[DD-r2SCAN + one-dimensional multiphonon theory with HSE06 coupling] aluminium nitride, Be–vacancy complex (BeAl–VAl), M_tot = 1 μ_B at q = +1, M_tot = 0 μ_B at q = 0, metastable state at q = +1 (remark: the same atoms are lower as another defect; may be a broken-symmetry spin state; the spin is unsure; the carrier changes its orbital on the way; from an extrapolated curve; near or past the s-wave limit, so it only shows fast capture; such values missed their lab check badly, and real capture can be far faster): direct multiphonon capture cross-section at 300 K (hole capture at charge 0) = 6.6e-14 cm²